DFT results

trigonal TiV<sub>6</sub>Mo<sub>5</sub> (No. 156) was studied in r²SCAN (remark: the magnetic order is undecided), where its maximum local magnetic moment equals 1.26 μ_B, its μ_0M_s equals 0.13 T, its magnitude of the spin polarization at the Fermi level equals 18 % and its energy of the lowest non-ferromagnetic order relative to the ferromagnetic state equals -1 meV per magnetic atom.
Within derived from AMSET without the carriers' screening of phonons (r²SCAN's bands fitted to HSE06's, with spin-orbit coupling), and from the phonons' Boltzmann equation (r²SCAN+rVV10), cubic Hg<sub>3</sub>BeTe<sub>4</sub> (No. 215) is found to have a dimensionless figure of merit at 600 K, optimized over hole concentration, with the phonon thermal conductivity scaled from 300 K of 1.15.